{"compound": "LuTaO₄", "space_group": "#115", "method": "PET-OMat-S (machine-learned potential)", "lowest zone-center optical phonon frequency (negative if imaginary) [1/cm]": -145.3}
{"compound": "NiAuCu2In2", "space_group": "P-6m2", "method": "PET-OMat-S (machine-learned potential)", "lowest zone-center optical phonon frequency (negative if imaginary) [1/cm]": -55.42}